Calculated properties

crystal & space group & system & functional & result \\
\hline
NTi$_{2}$Zn & - & (10$\bar{1}$0) thin film, ca. 13 Å thick & hybrid DFT (HSE06) & work function 3.9 eV \\
trigonal ordered GaSb$_{0.875}$P$_{0.125}$ & #156 & - & vdW-DF2 & calculated E$_{gap}$ 0.0 eV \\
(010) monoclinic Ge$_{2}$La$_{2}$Pd surface & #12 & d$_{slab}$ = 4.4 Å & rev-vdW-DF2 & calculated E$_{gap}$ 0.0 eV \\
(11$\bar{2}$0) rhombohedral Co$_{3}$Ni$_{2}$Ru$_{2}$ surface & #160 & d$_{slab}$ = 5.1 Å & PET-OMat-S (machine-learned potential) & specific surface energy 2.4 J/m² \\